Computed values

r²SCAN with spin–orbit coupling predicts that LaNiAsO in P4/nmm (relaxed using the r2SCAN functional) has a product of bulk resistivity and electron mean free path for current along a, with constant mean free path of 11.6 ×10⁻¹⁶ Ω m², a ρ₀λ product along c (constant mean free path approximation) of 1920 ×10⁻¹⁶ Ω m² and a ρ·λ (constant-MFP model, with ρ taken as 3/Tr σ) of 17.4 ×10⁻¹⁶ Ω m².

r²SCAN with spin–orbit coupling gives D022 Al3Nb in I4/mmm (D022 structure) (remark: not checked against measurements) a product of bulk resistivity and electron mean free path for current along a, with constant mean free path of 90.0 ×10⁻¹⁶ Ω m², a ρ₀λ product along c (constant mean free path approximation) of 69.8 ×10⁻¹⁶ Ω m² and a direction-averaged ρ₀λ product (constant mean free path approximation) of 82.1 ×10⁻¹⁶ Ω m².

DFT (r2SCAN) gives Ti3Pt5 in Ibam (r2SCAN structure, axes a < c < b) a product of bulk resistivity and electron mean free path for current along a, with constant mean free path of 16.6 ×10⁻¹⁶ Ω m², a ρ₀λ product along b (constant mean free path approximation) of 27.5 ×10⁻¹⁶ Ω m², a ρ₀λ product along c (constant mean free path approximation) of 20.6 ×10⁻¹⁶ Ω m² and a ρ·λ (constant-MFP model, with ρ taken as 3/Tr σ) of 20.7 ×10⁻¹⁶ Ω m².

RPBE predicts that magnesium (Mg) in I4/mmm (remark: not checked against measurements; the lattice has imaginary phonons at 295 K in one or more functionals) has a product of bulk resistivity and electron mean free path for current along a, with constant mean free path of 8.40 ×10⁻¹⁶ Ω m², a ρ₀λ product along c (constant mean free path approximation) of 9.05 ×10⁻¹⁶ Ω m² and a direction-averaged ρ₀λ product (constant mean free path approximation) of 8.60 ×10⁻¹⁶ Ω m².